compound	symmetry	system	theory	remark	electron effective mass m* [m0]	experiment
Ti2GeO6	C2	-	DFT (PBEsol)	doubtful	1.83	-
Ta₂LiNaO₆	Fm3̄m, #225	-	DFT (PBE)	-	0.40	-
PbZrO₃ (lead(II) zirconate)	Amm2, #38	-2.4% uniaxial strain along [100], other dimensions held	r2SCAN meta-GGA	-	0.36	-
gamma-gallium monoselenide	-	-1% biaxial strain in the (0001) plane	PBE+D3	-	0.12	unstrained GaSe (hexagonal, P63/mmc): electron mass = 0.5 m_e (in the basal plane)
TiGeO₄	F4̄3m, #216	-	PBEsol+U	doubtful	1.97	-
titanium(IV) oxide(B)	C2/m, #12	-1% uniaxial strain along [010]	DFT (PBEsol)	-	1.95	unstrained TiO2 (anatase, I41/amd): electron mass = 1 m_e (smallest effective mass, slightly oxygen-deficient)
Sn₃Ge₃N₈	Pm, #6	-	DFT (PBEsol)	-	0.16	-
rock-salt strontium monotelluride	-	+3% biaxial strain in the (001) plane	SCAN	doubtful	0.38	-